formula & space group & system & functional & remark & result \\
\hline
ReSSe & P3m1, #156 & lattice parameters set to WSSe values & PBE+D3(BJ) & - & mean distance to the nearest neighbour 2.450 Å; mean distance from the Re site to its 6 nearest neighbours 2.469 Å \\
LaLuO3 & P3m1 & - & GGA-PBE & doubtful & mean distance to the nearest neighbour 2.279 Å \\
TiHfB₂ & Pmc2₁, #26 & -4.5% equibiaxial strain in (001), other strain components zero & GGA-PBEsol & - & mean distance to the nearest neighbour 2.059 Å; shortest distance from Hf to its first shell of neighbours 2.378 Å; longest distance from Hf to its first shell of neighbours 2.469 Å \\
WVO₅ & I4mm, #107 & lattice parameters set to HfWO₅ values & GGA-PBEsol & - & mean distance to the nearest neighbour 1.906 Å; mean distance from the V site to its 5 nearest neighbours 1.940 Å \\